DFT results

According to r²SCAN+U, RbSn2MoF8 (P-1) has a CBM effective mass of 0.88 m_e.

At the r²SCAN+U level, NiPdF5 (P-1) shows a CBM effective mass of 5.40 m_e.

At the r2SCAN level, Ca4Si3O9(OH)2 (Ama2) shows a CBM effective mass of 0.52 m_e.

According to r2SCAN, Ca2Zn2P3 (C2/m) has a CBM effective mass of 0.49 m_e.

At the r²SCAN+rVV10 level, C11H18Cl2N4OPdS (P-1) shows a CBM effective mass of 3.90 m_e.

According to r²SCAN+rVV10, PbOs2O2Cl6 (Immm) has a CBM effective mass of 0.35 m_e.

At the r²SCAN+rVV10 level, Na4HgP2 (R-3m) shows a CBM effective mass of 0.71 m_e.

According to r²SCAN+rVV10, Na2SrNpCl8 (P2/m) has a CBM effective mass of 18.00 m_e.